Computed values

RuHOF$_3$ adsorbed on the Ru(0001) surface by rev-vdW-DF2 -> adsorbate net charge from Bader charge analysis -1.61 e, adsorbate-induced work function change, one adsorbate per 1.02 nm² 1.06 eV, largest harmonic frequency of the adsorbed species 1578 cm⁻¹
O$_3$ adsorbed on an amorphous SiO$_2$ surface carrying 4.1 F per nm², coverage 0.69 per nm², intact by r2SCAN+rVV10 (remark: one small patch, and a learned potential made the glass; the surface is metastable, as it has a lower form) -> Q$_{Bader}$(adsorbate), net -0.02 e, shift in the local vacuum level above the surface upon adsorption -0.06 eV
SiH$_3$ adsorbed on the Mo(110) surface by rev-vdW-DF2 -> adsorbate net charge from Bader charge analysis -0.53 e, adsorbate-induced work function change, one adsorbate per 1.12 nm² -0.12 eV, largest harmonic frequency of the adsorbed species 2129 cm⁻¹
SiHF adsorbed on Si-terminated tetragonal WSi2(112) by rev-vdW-DF2 (remark: the surface itself rearranges) -> adsorbate net charge from Bader charge analysis 0.08 e, adsorbate-induced work function change, one adsorbate per 1.24 nm² 0.17 eV, largest harmonic frequency of the adsorbed species 2119 cm⁻¹
CF4 adsorbed on Si(110), with one H on each top Si atom, coverage 0.80 per nm², intact by r2SCAN+rVV10 -> Q$_{Bader}$(adsorbate), net -0.02 e, shift in the local vacuum level above the surface upon adsorption -0.02 eV
SiMe3(NMe2) adsorbed on TiN(111), with a full layer of NH in the places of the next N, coverage 1.08 per nm², intact by r2SCAN+rVV10 (remark: an idealized termination) -> Q$_{Bader}$(adsorbate), net 0.01 e, adsorption-induced work function change -0.12 eV
CH$_3$C(O)NC adsorbed on the Rh(111) surface by rev-vdW-DF2 -> adsorbate net charge from Bader charge analysis -0.54 e, adsorbate-induced work function change, one adsorbate per 1.01 nm² -0.50 eV, largest harmonic frequency of the adsorbed species 3070 cm⁻¹
CH3CH adsorbed on Al/Ni-terminated NiAl(110) by rev-vdW-DF2 -> adsorbate net charge from Bader charge analysis -0.88 e, adsorbate-induced work function change, one adsorbate per 0.94 nm² -0.31 eV, largest harmonic frequency of the adsorbed species 2985 cm⁻¹